DFT results

formula  symmetry  case  method  vacuum work function [eV]
AgIn₂AsSe₂  I-4m2  (100) surface plane, 10.7 Å film  WC  4.71
IrRh₃Cu₃  P6₃/m  (0001) surface plane, 6.5 Å film  PBEsol  5.24